Calculations on WCr2PtC (P4/mmm) (-0.5% biaxial strain in the (001) plane) with HSE06 yield a theoretical band gap of 0.0 eV.